DFT results

We ran DFT-LDA on a neutral $\mathrm{Te_{Pb}}$ center (site 7 of 7) in Pb$_{7}$Se$_{3}$Te$_{4}$ (Cm) (42-site supercell) (remark: doubtful: the moment doesn't fit the electron count, so bands are partly filled on this k-mesh) and found that its net spin moment of the cell is 1.72 μB and its largest spin moment on one atom is 0.698 μB.
When a neutral $\mathrm{Nb_{Ga}}$ center in intermetallic Nb$_{2}$Co$_{2}$GaBi (I$\bar{4}$2d) (24-site supercell) is calculated with vdW-DF (remark: doubtful: the moment doesn't fit the electron count, so bands are partly filled on this k-mesh), the net spin moment of the cell is 1.358 μB and the largest spin moment on one atom is 0.421 μB.
We ran r2SCAN meta-GGA on V substituting for Pt in PtS (P42/mmc) (1 in 16) (remark: doubtful) and found that its net spin moment of the cell is 3.001 μB.
We ran GGA-PBEsol on a $\mathrm{Nb_{Ti}}$ center in intermetallic TiMoCoAl (F$\bar{4}$3m) (25% Nb doping) (remark: doubtful) and found that its net spin moment of the cell is 8.998 μB.
We ran GGA-PBEsol on a neutral $\mathrm{Va_{Ca}}$ center in calcium magnesium manganese selenide CaMg$_{2}$MnSe$_{4}$ (Fmmm) (32-site supercell) and found that its net spin moment of the cell is 0.000 μB and its largest spin moment on one atom is 4.148 μB.
We ran r²SCAN+D3(BJ) on a $\mathrm{Sn_{As}}$ center (site 4 of 4) in In$_{3}$Al$_{2}$PAs$_{4}$ (Imm2) (sublattice concentration 1/20) (remark: doubtful: the moment doesn't fit the electron count, so bands are partly filled on this k-mesh) and found that its net spin moment of the cell is 0.534 μB and its largest spin moment on one atom is 0.085 μB.
When a neutral $\mathrm{Va_{Al}}$ center (site 3 of 3) in scandium aluminum nitride Sc$_{4}$Al$_{3}$N$_{7}$ (Cm) (42-site supercell) is calculated with GGA-PBEsol (remark: doubtful: the moment doesn't fit the electron count, so bands are partly filled on this k-mesh), the net spin moment of the cell is 0.882 μB and the largest spin moment on one atom is 0.138 μB.
When a $\mathrm{Sb_{Ge}}$ center in orthorhombic CuGeO$_{3}$ (Pmma) (25% Sb doping) is calculated with PBEsol+SOC (remark: not the ground state), the net spin moment of the cell is 1.038 μB, the largest spin moment on one atom is 0.177 μB and the largest orbital moment on one atom, in size is 0.019 μB.